Computed values

1. As1 Ga1, Si–Si complex (SiAs–SiAs), charge -1, spin 1/2, about C2v symmetry, nucleus: As with 4 Ga at 2.45 to 2.46 Å, 4.01 Å from the atom with the most spin, mean of 2 alike: HSE06 hybrid DFT (remark: probably depends on the cell's size; rough, as it's sensitive to the k-mesh; the isotropic part lacks core polarization; in a test radical the isotropic part was over 25% off the all-electron value) ⁷⁵As A-tensor principal value closest to zero 2.51 MHz, ⁷⁵As A-tensor principal value (second largest in magnitude) -15.7 MHz, arsenic-75 hyperfine tensor eigenvalue with the largest absolute value -18.7 MHz